Calculated properties

With r²SCAN, we obtain for an O atom (bonded to 2 In, 1 Ga and 1 Zn; 3.75 Å from the defect) at an O vacancy holding one H (charge +1; as H on metal; the missing O was bonded to 1 In, 1 Ga and 1 Zn; nearest metals In at 1.9 Å, Ga at 2.3 Å, Zn at 2.4 Å, In at 2.8 Å and In at 3.4 Å) in amorphous InGaZnO4 (a-InGaZnO4) (remark: not checked against measurements; a learned potential made the glass; without the cell's charged background, about 0.2 eV higher per unit of positive charge; with the core hole its sign may differ) an initial-state O 1s binding-energy shift (relative to its element's mean in the defect-free film) of 0.60 eV and an initial-state O 1s binding-energy shift (relative to the same atom without the defect) of 0.41 eV.